First-principles data

Calculations on an O atom (bonded to 4 In at 2.13 to 2.23 Å) in amorphous oxide with a metal composition of In:Ga:Zn = 2:2:1 (pristine, quenched model 5) with r2SCAN with semicore states (remark: such values missed their lab check; a learned potential made the glass) yield a C_Q(¹⁷O) of 2.56 MHz.

With a collision-limit estimate on CCSD(T)//PBE0-D3(BJ) with Lindemann falloff, we obtain for the gas-phase reaction cyclo[CH2CH2CH2CH2CHCH] → cyclo[CH2CH2CH2CHCHCH] + H (remark: not checked against measurements) a log10 of an upper bound on the rate constant in s⁻¹ at 300 °C, in 100 Pa of N<sub>2</sub> of -15.0.

Calculations on Ca on Al's site in alpha-Al2O3 (R-3c) (in its lowest form at each charge) with DD-r2SCAN (remark: the supercell may bias an open shell's anisotropy; not checked against measurements) yield a slope of the defect formation energy versus biaxial strain in the (001) plane (tensile positive) for charge state 0 of -379 meV/%, a rate of change of the formation energy with uniaxial-stress tensile strain along [100], q = 0, lowest value over orientations of -168 meV/% and a strain derivative of the defect formation energy for uniaxial stress along [100] (tensile strain positive), charge state 0, maximum over defect orientations of -114 meV/%.

Calculations on CH<sub>3</sub>CHCH<sub>2</sub> on the silicon-terminated (021) surface of C49-phase TiSi<sub>2</sub> (lattice parameters a < c < b) with rev-vdW-DF2 (remark: this method missed its lab check on binding energies) yield a harmonic free energy of adsorption at 10 Pa and 200 °C of 0.21 eV, a harmonic free energy of adsorption at 10 Pa and 300 °C of 0.48 eV and a harmonic free energy of adsorption at 10 Pa and 400 °C of 0.75 eV.